Computed values

We ran rev-vdW-DF2 on the elementary step SiH2CH3* + * → CH3* + SiH2* on Ru(0001) (remark: this method missed its lab check; a bond is so stretched that an adsorbate may be little more than its pieces; the barrier may be far too high, as the path may not begin at the reactant's lowest pose) and found that its activation barrier from the adsorbed reactant is 1.07 eV.